monoclinic HfO2 (space group P21/c), Ti on Hf's site next to interstitial N, charge 0, spin 1/2, about C1 symmetry, nucleus: O with 1 Ti at 1.94 Å and 2 Hf at 2.05 to 2.11 Å, 2.94 Å from the atom with the most spin by DD-PBE0 on HSE06 geometries (remark: this charge is never the stable one) => isotropic hyperfine parameter a for ¹⁷O -5.53 MHz, A_dip(¹⁷O) (A∥ = A_iso + 2A_dip) -2.96 MHz, Voronoi spin population of the atom 0.015 electrons